Q: What does HSE06 on r2SCAN geometries give for Si on C's site at the Si core of the basal 90° Shockley partial in SiC [P63mc] (4H polytype, Burgers vector 1/3⟨1-100⟩, line along ⟨11-20⟩, glide plane (0001), core structure: glide set, with the double-period reconstruction, one defect per 12.3 Å of line) (remark: the same calculation in r2SCAN missed its lab check in Si)?
A: The dislocation binding energy for a Fermi level 0.6 eV above the valence band maximum, positive if attractive is 2.40 eV and the dislocation binding energy for a Fermi level 2.91 eV above the valence band maximum, positive if attractive is 2.36 eV.

Q: What does HSE06 on r2SCAN geometries give for the Si vacancy at the vacancy-type Frank partial in Si [Fd-3m] (Burgers vector 1/3⟨111⟩, line along ⟨110⟩, fault plane (111), core structure: 5/7 ring, with every atom fourfold, one defect per 15.4 Å of line) (remark: the same calculation in r2SCAN missed its lab check; may include the metastable core's own relaxation)?
A: The Eb to the dislocation (q = 0, Eb > 0 attractive) is 2.85 eV, the Eb to the dislocation (q = +1, Eb > 0 attractive) is 3.19 eV and the Eb to the dislocation (q = -1, Eb > 0 attractive) is 2.90 eV.